First-principles data

| Crystal | Symmetry | Theory | Result |
|---|---|---|---|
| Hg2CdS2Se | R3m | HSE06 | theoretical smallest direct gap 0.633 eV |
| Co9TiTa2 | R3m | EAM (force field) | bulk modulus 194 GPa |